At the BEEF-vdW level, the neutral Fe vacancy (V$_{\mathrm{Fe}}$) in tetragonal FeCo$_3$ in No. 139 (32-atom cell, Co-rich) (remark: doubtful: it includes the strain energy of another functional's geometry) shows a formation energy of 1.78 eV. According to r²SCAN+D3(BJ), a sheet of orthorhombic ScTe$_3$ in No. 63 (2 layers) has an average nearest-neighbor distance ⟨d$_{NN}$⟩ of 3.000 Å, a thickness between the outermost atoms of 21.09 Å and an average spacing between neighboring layers of 12.42 Å. At the HISS level, the neutral Ge vacancy (V$_{\mathrm{Ge}}$) (site 2 of 5) in orthorhombic Ba$_7$Al$_4$Ge$_9$ in No. 42 (40-atom cell) shows a density of states within about 0.4 eV of the Fermi energy of 0.296 states/eV per atom. According to r²SCAN+D3(BJ), CdHg3S2Te2 in Amm2 (remark: doubtful: it includes the strain energy of another functional's geometry) has a ΔE$_f$ of -0.28 eV atom⁻¹.